{"formula": "nitrogen substituting for oxygen in amorphous InGaZnO₄ with a low density of 5.24 g/cm³", "case": "mean over sites", "xc": "HISS", "remark": "a learned potential made the glass; not checked against measurements, and a related check on crystals missed", "reaction energy of filling the O vacancy (negative if favourable) (from ½N2, charge 0 when empty and -1 when filled, Fermi level at the conduction band minimum) [eV]": -0.34, "reaction energy of filling the O vacancy (negative if favourable) (from ½N2, charge +2 when empty and -1 when filled, Fermi level at the conduction band minimum) [eV]": -1.37}